We ran r2SCAN on Mn2CoRu (Imm2, #44) and found that its d(log moment)/d(log volume) is 0.70 and its K is 155 GPa.

We ran r2SCAN on MnPdSi (P-62m, #189) and found that its d(log moment)/d(log volume) is 0.63 and its K is 142 GPa.